Computed values

crystal, symmetry, theory, result
NbSrRbO₄, "P2₁/m, #11", r2SCAN, average Bader charge of Rb 0.88 e; average Bader charge of Sr 1.63 e; average Bader charge of Nb 2.60 e; average Bader charge of O -1.28 e
CsCo2P2, I4/mmm, r2SCAN, formation enthalpy -0.57 eV per atom